Computed values

DFT (PBEsol) gives Ge₂Pd₂Sr in I4/mmm, #139 a c-axis resistivity–mean free path product of 11.74 10⁻¹⁶ Ω m².